First-principles data

tetragonal dimanganese antimonide (P4/nmm) by PBE0 => Mn spin moment 4.58 μB; vs expt.: ordered moment 2.13 μB (Cu2Sb type, for Mn, Mn I site)